Compound, Symmetry, System, Functional, Remark, Result
hexagonal RhAl2(10-10) surface, P-62m, 6.1 Å thick layer, MVS, -, DOS within ~0.2 eV of EF 0.433 states/eV per atom
SiTe2 (silicon ditelluride), -, freestanding sheet, HSE12, -, ionization potential 5.86 eV
Hg2Mo2O7, P2/c, "V substituting for Mo, 1 in 8", r2SCAN, "doubtful: the cells may differ in a second way, such as a distortion that only some of them made, so their differences needn't come from the stated change", energy of substitution 0.77 eV
monoclinic Bi3SeS3, P21/m, "Sb_Se defect, 1 of 4 replaced", rev-vdW-DF2, doubtful: it includes the strain energy of another functional's geometry, energy of substitution 0.61 eV
orthorhombic perovskite potassium niobium oxide, -, "Ba_K defect, 1 of 6 replaced", r2SCAN, -, unit cell dimension a 4.014 angstrom; lattice parameter b 5.675 angstrom; length of lattice vector c 5.681 angstrom; mean distance between the dopant and its 12 nearest neighbours 2.820 angstrom; volume change per atom -0.572 %
cubic Ca3Cu4Ga4, I-43m, -, PBEsol, -, "νH 0.318; speed of sound (longitudinal, polycrystalline) 4.633 km/s; polycrystalline transverse sound velocity 2.392 km/s; elastic-constant Debye temperature TD 300.8 K"
trigonal NiCuSn2, P-3m1, "Pb_Sn defect, 1 of 18 replaced", BLYP, -, DOS within ~0.4 eV of EF 0.409 states/eV per atom
SrCd6Zn4, P-6m2, -, optB86b-vdW, -, cell volume per atom 21.0 Å³ per atom
monoclinic Cd3Zn3S4Te2, Cm, "neutral Cd_Te defect (next to 1 Cd and 3 Zn), supercell of 36 atoms", TASK, -, theoretical widest DOS gap near the Fermi level EF 1.443 eV; theoretical energy separation between the highest filled and lowest empty states 1.443 eV
orthorhombic Li9BiSb2(001) surface, Immm, 13.9 Å thick layer, HSE06, -, theoretical electronic band gap 1.33 eV
tetragonal TaPt, P4/nmm, "neutral Ta_Pt defect, supercell of 32 atoms", HSE06, -, DOS within ~0.4 eV of EF 0.446 states/eV per atom
Y6RuGa2, P-62m, -, SevenNet-l3i5 (machine-learned potential), -, lowest zone-center optical phonon frequency (negative if imaginary) 55.35 cm⁻¹